We ran PET-MAD-S 1.6 (machine-learned potential) on rock salt scandium nitride (+0.8% (001) biaxial strain) and found that its ΔE vs. the undeformed cell is 1.973 meV per atom and its mean in-plane stress (negative in compression) is 3.521 GPa.

We ran PET-OMat-S (machine-learned potential) on Al2GaInN4 (space group Pm, monoclinic) (+3% [001]/[010] shear strain) and found that its ΔE vs. the undeformed cell is 3.169 meV per atom and its stress in shear is 2.808 GPa.

When gahnite (zinc aluminate) (+2.4% (001) biaxial strain) is calculated with rigid-ion Morse (force field), the ΔE vs. the undeformed cell is 7.129 meV per atom and the mean in-plane stress (negative in compression) is 4.967 GPa.

When InAl3O6 (space group Cm) (+1% biaxial strain in the (001) plane) is calculated with SevenNet-0 (machine-learned potential), the ΔE vs. the undeformed cell is 2.010 meV per atom and the mean in-plane stress (negative in compression) is 2.943 GPa.

We ran CHGNet 0.3.0 (machine-learned potential) on Si6C5Ge (space group Cm, monoclinic) (+1.6% uniaxial strain parallel to [001]) and found that its ΔE vs. the undeformed cell is 1.578 meV per atom and its tension-positive uniaxial stress is 2.838 GPa.

We ran GGA-PBEsol on BaAlBO3F2 (space group P-62c) (-1.5% biaxial strain in the (0001) plane, other dimensions held) and found that its ΔE vs. the undeformed cell is 4.352 meV per atom and its mean in-plane stress (negative in compression) is -3.842 GPa.

We ran rigid-ion Morse (force field) on Zn3MgO4 (space group Pmm2, orthorhombic) (-1.5% (001) biaxial strain) and found that its ΔE vs. the undeformed cell is 1.336 meV per atom and its mean in-plane stress (negative in compression) is -1.264 GPa.

When CaZn2P2 (space group P-3m1) (+1% biaxial strain in the (0001) plane) is calculated with PET-MAD-S 1.6 (machine-learned potential), the ΔE vs. the undeformed cell is 1.900 meV per atom and the mean in-plane stress (negative in compression) is 1.561 GPa.

When GaIn2BiSe6 (space group R3, rhombohedral) (+3.6% [11-20]/[0001] shear strain) is calculated with PET-OMat-S (machine-learned potential), the ΔE vs. the undeformed cell is 1.577 meV per atom and the stress in shear is 0.525 GPa.

We ran PET-OMat-S (machine-learned potential) on Ga2NAs (space group P-4m2, tetragonal) (+2.25% [001]/[110] shear strain) and found that its ΔE vs. the undeformed cell is 1.439 meV per atom and its stress in shear is 1.288 GPa.

When SiO2 (space group Pna21) (+3.6% uniaxial strain along [010], other dimensions held) is calculated with PET-OMat-S (machine-learned potential), the ΔE vs. the undeformed cell is 3.571 meV per atom and the tension-positive uniaxial stress is 2.008 GPa.

When Rb6GaAlO6 (space group Cm) (-1.2% biaxial strain in the (001) plane) is calculated with GGA-PBE, the ΔE vs. the undeformed cell is 0.919 meV per atom and the mean in-plane stress (negative in compression) is -0.520 GPa.

We ran PET-OMat-S+D3(BJ) (machine-learned potential) on ZrZnI6 (space group R3, rhombohedral) (+1.5% [11-20]/[1-100] shear strain) and found that its ΔE vs. the undeformed cell is 0.159 meV per atom and its stress in shear is 0.110 GPa.

We ran GGA-PBEsol on willemite-II Si3N4 (space group I-43d) (-2% biaxial strain in the (001) plane) and found that its ΔE vs. the undeformed cell is 8.524 meV per atom and its mean in-plane stress (negative in compression) is -6.894 GPa.

When Si4CGe3 (space group Pm, monoclinic) (+2.4% uniaxial strain parallel to [001]) is calculated with GFN1-xTB (tight binding), the ΔE vs. the undeformed cell is 5.428 meV per atom and the tension-positive uniaxial stress is 3.574 GPa.

When a nanosheet of molybdenum ditelluride (biaxially strained in plane by -1.2%) is calculated with Stillinger-Weber (force field), the ΔE vs. the undeformed cell is 3.690 meV per atom and the mean in-plane 2D stress (positive = tensile) is -1.354 N/m.

We ran MACE-MPA-0 (machine-learned potential) on B20 nickel monosilicide (space group P2_13, cubic) (+1.2% uniaxial strain parallel to [111]) and found that its ΔE vs. the undeformed cell is 0.887 meV per atom and its tension-positive uniaxial stress is 2.093 GPa.

We ran SevenNet-l3i5 (machine-learned potential) on WC-type vanadium nitride (space group P-6m2, hexagonal) (+3% uniaxial strain parallel to [1-100]) and found that its ΔE vs. the undeformed cell is 10.30 meV per atom and its tension-positive uniaxial stress is 12.69 GPa.

We ran CHGNet 0.3.0 (machine-learned potential) on MnFe2Si (space group R-3m) (-3% biaxial strain in the (11-20) plane) and found that its ΔE vs. the undeformed cell is 16.25 meV per atom and its mean in-plane stress (negative in compression) is -8.840 GPa.

We ran PET-OMat-S+D3(BJ) (machine-learned potential) on InGa3Se2S2 (space group P3m1) (+2% biaxial strain in the (0001) plane) and found that its ΔE vs. the undeformed cell is 6.372 meV per atom and its mean in-plane stress (negative in compression) is 2.036 GPa.

We ran PET-OMat-S (machine-learned potential) on PdIrTi2Si4 (space group Pm, monoclinic) (-0.75% uniaxial strain parallel to [010]) and found that its ΔE vs. the undeformed cell is 0.219 meV per atom and its tension-positive uniaxial stress is -0.670 GPa.

We ran PET-OMAD-S (machine-learned potential) on Al3Ga2YN6 (space group P3m1, trigonal) (+1% (11-20) biaxial strain) and found that its ΔE vs. the undeformed cell is 2.373 meV per atom and its mean in-plane stress (negative in compression) is 3.231 GPa.

When SnGeBi2Te5 (space group Cm) (+2.4% uniaxial strain along [100]) is calculated with PET-MAD-S 1.6 (machine-learned potential), the ΔE vs. the undeformed cell is 2.758 meV per atom and the tension-positive uniaxial stress is 1.084 GPa.

When Ti3NbC4 (space group Pmmm, orthorhombic) (ε_biax = +2.4% in the (001) plane, all other strains zero) is calculated with GGA-PBEsol, the ΔE vs. the undeformed cell is 22.48 meV per atom and the mean in-plane stress (negative in compression) is 15.08 GPa.